monoclinic Pt₂WSe₄STe (#8)
functional: HSE06
remark: doubtful: it includes the strain energy of another functional's geometry
formation energy: -0.27 eV per atom

Ge2H12Ga2N2 (P21/c)
functional: rVV10
formation energy: -0.05 eV per atom

cubic Au₃Mn (#221)
functional: r²SCAN
remark: not the ground state
formation energy: -0.18 eV per atom

tetragonal Ag₃PdSc₄ (#123)
functional: RPA@r2SCAN
formation energy: -0.42 eV per atom

monoclinic SnSr₃Ge₅P₆ (#8)
functional: PET-OMat-S (machine-learned potential)
formation energy: -0.44 eV per atom

monoclinic Ga₄Cu₂La₃ (#12)
functional: HSE06
formation energy: -0.61 eV per atom

Ir5RhCo10 (C222)
functional: r²SCAN
remark: doubtful: it includes the strain energy of another functional's geometry
formation energy: 0.05 eV per atom

tetragonal ordered Ta₁.₅Nb₀.₅Mo (#139), I4/mmm order with 56% unlike pairs
functional: GGA-PBEsol
formation energy: -0.12 eV per atom

orthorhombic Sn₄Rh₄La₃ (#71)
functional: vdW-DF-cx
remark: doubtful: it includes the strain energy of another functional's geometry
formation energy: -0.67 eV per atom

MgGa2O4 (R3m)
functional: HSE06
remark: doubtful: it includes the strain energy of another functional's geometry
formation energy: -2.26 eV per atom

cubic ordered Hf₀.₅Zr₀.₅Co₂ (#216)
functional: SevenNet-l3i5 (machine-learned potential)
formation energy: -0.38 eV per atom

SrMgNiPdSi2 (P2/m)
functional: r²SCAN
formation energy: -0.60 eV per atom

tetragonal Ge₃ZrO₈ (#111)
functional: SevenNet-0 (machine-learned potential)
formation energy: -1.91 eV per atom

orthorhombic ordered Na₃OCl₀.₅Br₀.₅ (#65)
functional: GGA-PBEsol
formation energy: -1.46 eV per atom

monoclinic Pb₂NaYS₄ (#10)
functional: SCAN+rVV10
formation energy: -1.36 eV per atom

RuAgPtNiAl4 (Pmmm)
functional: HSE06
formation energy: -0.72 eV per atom

NbAg5 (P4/mmm)
functional: TM
remark: doubtful: it includes the strain energy of another functional's geometry
formation energy: 0.11 eV per atom

trigonal Pt₂CoTi₂Si₄ (#164)
functional: LDA
formation energy: -0.70 eV per atom

orthorhombic NiLa₂Se₄ (#69)
functional: GGA-PBEsol
formation energy: -1.43 eV per atom

rhombohedral ordered Cd₀.₈₇₅Zn₀.₁₂₅S₀.₈₇₅Se₀.₁₂₅ (#160)
functional: SevenNet-l3i5 (machine-learned potential)
formation energy: -0.66 eV per atom

monoclinic ordered In₀.₈Al₀.₂As (#8)
functional: WC
remark: doubtful: it includes the strain energy of another functional's geometry
formation energy: -0.26 eV per atom

YAuOSe (Cmme)
functional: r²SCAN
formation energy: -2.14 eV per atom

trigonal Al₂TaHf₃C₂ (#164), P-3m1 order with 0% unlike pairs
functional: r²SCAN
formation energy: -0.76 eV per atom

Ba2Zn7In (P-4m2)
functional: r²SCAN
formation energy: -0.24 eV per atom